Computed values

transition-state theory on r2SCAN+rVV10 gives the reaction O-H* + ZnEt2 → O-ZnEt* + C2H6 (ZnEt2 = diethylzinc) at a full inhibitor layer of (dimethylamino)trimethylsilane (bound by SiMe3(NMe2) + H* → SiC3H9* + C2H7N; 2.8 per nm²), less one molecule per cell, on amorphous SiO2 with 4.1 OH per nm² (1.45 nm² cell, gas at 10 Pa) (remark: not checked against measurements; one patch of a glass that a learned potential made; the slab has a lower form; with estimated vibrations) an Arrhenius activation energy Ea with the adsorbed state as initial state, T = 250 °C of 0.83 eV, a log₁₀ of the Arrhenius prefactor for the surface reaction starting from the adsorbed state, in s⁻¹, at 250 °C of 12.2, a log10 of the rate constant from the adsorbed state in s⁻¹ at 250 °C of 4.2, a log10 kr (reverse reaction, kr in s⁻¹) at 250 °C of -4.6, an Arrhenius activation energy for product desorption into the gas phase at 250 °C of 0.32 eV and a log10(ν_des / s⁻¹) of the gaseous product at 250 °C of 14.5.